YSc2AlN4 [R-3m, no. 166], (10-10)-plane biaxial strain: -0.8% by DFT-PBEsol => energy relative to the unstrained cell 1.963 meV/atom, mean in-plane stress, positive in tension -3.553 GPa